Within r2SCAN+rVV10, Au(001) on a CaF2(111) substrate (remark: this method failed a lab check: a work of adhesion's change between two substrates) is found to have a W_sep of 0.44 J/m2, an effective work of adhesion min(W_sep, 2γ_metal) of 0.44 J/m2 and an equilibrium contact angle of 133 °.